First-principles data

Compound  System  Theory  Remark  E$_{rel}$ of the parent crystal (reference: bulk monoclinic P21/c) [meV per cation]
a free-standing (011) film of 8 cation layers cut from polar orthorhombic (Pca21) Hf0.5Zr0.5O2  polar axis c, Hf and Zr in alternate planes, with 1 × (O replaced by 2 F) on each face per 37 Å² cell, faces named by its polarization as cut  LDA on r²SCAN+rVV10 geometries  not checked against measurements  43.3
freestanding (001)-oriented tetragonal ZrO$_2$ (P42/nmc) thin film with a thickness of 4 cation layers  indexed with a = 3.6 Å, b = 3.6 Å, c = 5.2 Å, slab cell relaxed in plane, per-area values normalized to the as-cut area, no adsorbates  one-shot HSE06 on r²SCAN+rVV10 orbitals and geometries  not checked against measurements  96.6
a free-standing (110) film of 4 cation layers cut from tetragonal (P42/nmc) HfO2  indexed on a 3.6 × 3.6 × 5.2 Å cell, bare, held to its symmetry  HSE06 on r²SCAN+rVV10 geometries  not checked against measurements  154.7